tantalum nickel silicide (Ta2NiSi2) (space group C2/m, No. 12) was studied in r²SCAN, where its N(EF) including spin-orbit coupling equals 0.11 per eV per atom and its cohesive energy including spin-orbit coupling equals 6.44 eV/atom. Within r²SCAN, magnesium titanium iridium silicide (Mg2TiIr5Si2) (space group P4/mbm, No. 127) is found to have a N(EF) including spin-orbit coupling of 0.25 per eV per atom and a cohesive energy including spin-orbit coupling of 5.59 eV/atom. Within r²SCAN, Pd8Au2Al intermetallic (space group C2/m, No. 12) is found to have a N(EF) including spin-orbit coupling of 0.84 per eV per atom. Ba2PdPt intermetallic (space group P21/m, No. 11) was studied in r²SCAN, where its N(EF) including spin-orbit coupling equals 0.13 per eV per atom. Within r²SCAN, Y2Co3Sn5 intermetallic (space group Cmc21, No. 36) is found to have a N(EF) including spin-orbit coupling of 0.55 per eV per atom. Within r²SCAN, Pr3Pt2 intermetallic (space group R-3, No. 148) is found to have a N(EF) including spin-orbit coupling of 0.88 per eV per atom. HfTiFeIr intermetallic (space group F-43m, No. 216) was studied in r²SCAN, where its N(EF) including spin-orbit coupling equals 0.41 per eV per atom and its cohesive energy including spin-orbit coupling equals 6.05 eV/atom. Within r²SCAN+rVV10, Ag5Sn2Se7 (space group C2) is found to have a N(EF) including spin-orbit coupling of 0.42 per eV per atom. Within r²SCAN, Ru3Pt2 intermetallic (space group C2/m, No. 12) is found to have a N(EF) including spin-orbit coupling of 1.06 per eV per atom and a cohesive energy including spin-orbit coupling of 5.69 eV/atom. CuNiTe (space group F-43m) was studied in r²SCAN, where its N(EF) including spin-orbit coupling equals 0.51 per eV per atom. bismuth titanium oxide (Bi25TiO39) (space group P1, No. 1) was studied in r²SCAN+U, where its N(EF) including spin-orbit coupling equals 0.14 per eV per atom. nickel platinum arsenide (NiPt5As) (space group P4/mmm, No. 123) was studied in r²SCAN, where its N(EF) including spin-orbit coupling equals 0.67 per eV per atom.